## ZnEt2 adsorbed on aminated monoclinic HfO2(001), with 3.8 bridging NH2 and 3.8 bridging OH per nm², molecularly adsorbed at 0.95 per nm²
RPBE-D3//r2SCAN+rVV10 results
remark: not checked against measurements; the surface is metastable, as it has a lower form
adsorption energy (negative if bound): -0.96 eV